First-principles data

| crystal | space group | system | measured | theory | result |
|---|---|---|---|---|---|
| tetragonal BRu | I4<sub>1</sub>md, tetragonal | - | - | DFT-r2SCAN | elastic shear modulus 147 GPa; tensile modulus 382 GPa |
| trigonal GaIn<sub>2</sub>Se<sub>3</sub>Si | P-3m1, trigonal | - | - | DFT-r2SCAN | calculated Kane energy E<sub>P</sub> of the lowest direct interband transition 2.72 eV |
| tetragonal Ag<sub>2</sub>GeS<sub>4</sub>Zn | P-42m, tetragonal | temperature: 900, bands: hse06, carriers: holes, doping: 19 | - | strained cells' stresses (r2SCAN) | longitudinal modulus C<sub>L</sub> as entered in AMSET 93 GPa |
| V4CAs3 | P63/mmc | (10-12) surface | - | DFT-PBEsol | γ<sub>surf</sub> 1.78 J/m² |
| cubic Ca<sub>3</sub>InO<sub>4</sub> | Pm-3m, cubic | - | - | DFT-PBEsol | total magnetic moment per atom 0.00 μB/atom |
| Sc2ZrN3 | Immm | - | - | DFT-PBEsol | intrinsic resistivity at 300 K 10.4 uOhm cm |
| Pb2ThZrO6 | P4bm | - | - | DFT-HSE06 | total magnetic moment per atom 0.00 μB/atom |
| hexagonal Laves phase Be<sub>2</sub>V | - | - | density 3.8 g/cm³ (specific gravity) | DFT-r2SCAN | mass per unit volume 3.94 g/cc; energy relative to competing phases -49 meV/atom; E<sub>coh</sub> 4.34 eV per atom; total density of states (TDOS) at E<sub>F</sub> 0.53 per eV per atom |